formula; space group; functional; result
TiNaRb₂Br₆; No. 12; r²SCAN+U+rVV10; "electron effective mass me* at 12° from c 2.1 mₑ; me* (12° from a*) 6.9 mₑ; electron effective mass along b 12 mₑ"
ZrCr₂O₈; No. 164; r²SCAN+rVV10; "ab-plane effective electron mass 1.0 mₑ; electron effective mass along c 5.6 mₑ"
C₆H₁₈F₄GeP₂; No. 14; r²SCAN+rVV10; "electron effective mass me* at 2° from c 1.4 mₑ; me* (2° from a*) 2.1 mₑ; electron effective mass along b 3.1 mₑ"
Pd₂LaRbH₆; No. 15; r2SCAN; "electron effective mass me* at 14° from c 0.68 mₑ; electron effective mass along b 2.7 mₑ; me* (14° from a*) 2.9 mₑ"
ordered BaSr₁.₅Ca₀.₅MgSi₂O₈; No. 156; r2SCAN; "ab-plane effective electron mass 0.41 mₑ; electron effective mass along c 0.54 mₑ"
TcPb₃O₆; No. 36; r²SCAN+rVV10; "electron effective mass along c 1.2 mₑ; me*[100] 5.7 mₑ; electron effective mass along b 7.7 mₑ"
CaCeCuSe3; Cmcm; r²SCAN+rVV10; "me*[100] 0.57 mₑ; electron effective mass along c 1.6 mₑ; electron effective mass along b 1.6 mₑ"
PuCu₂RbBr₆; No. 148; r²SCAN+rVV10; ab-plane effective electron mass 21 mₑ
Bi₂AcO₄At; No. 123; r2SCAN; "ab-plane effective electron mass 0.13 mₑ; electron effective mass along c 0.70 mₑ"
PtAgTeO₆; No. 15; r2SCAN; "me* at 27° from [101] 0.78 mₑ; electron effective mass along b 1.7 mₑ; me* at 5° from [10−1] 7.5 mₑ"
LuOBr; R-3m; r²SCAN+rVV10; ab-plane effective electron mass 0.89 mₑ
Sr₂BaO₃; No. 71; r2SCAN; "me*[100] 0.42 mₑ; electron effective mass along c 0.49 mₑ; electron effective mass along b 0.78 mₑ"